[LDA] ZnMgHg6S6Se2 [Cm, #8] (remark: doubtful: it includes the strain energy of another functional's geometry): formation energy per atom = -0.45 eV atom⁻¹